DFT results

PBEsol ΔSCF on r²SCAN+rVV10 geometries predicts that a surface Co atom (bonded to 9 Co, and to W of the adsorbate; 0.1 Å below the adsorbate-free surface's top heavy atom) beside the adsorbed product of the step WF6 → WF5* + F* on bare Co(0001) surface (areal coverage of 1.19 per square nanometer) (remark: its lab check passed, but had no case like this; the product may have lower forms; about the mean of a spin-split line) has a Co 2p3/2 BE shift from the substrate signal of 0.28 eV.